Simulation summary

Task: estimate the r2SCAN result for In2O3 (Pbcn).
Answer: average frequency-normalised phonon broadening at room temperature at the r2SCAN level 1.9 %, r2SCAN Boltzmann-transport lattice thermal conductivity κ_l along the best-conducting direction at room temperature 11.95 W m⁻¹ K⁻¹, mean free path above which phonons carry half of the heat at room temperature (Boltzmann transport, r²SCAN) 87.2 nm, κ_L (avg., isotopically pure, 300 K, r2SCAN-BTE) 11.81 W m⁻¹ K⁻¹ and r2SCAN BTE 4ph share of heat-carrying phonon scattering at room temperature 4 %

Task: estimate the r2SCAN result for CaMgIn6 (P4/mmm).
Answer: volume per atom 25 Å3/atom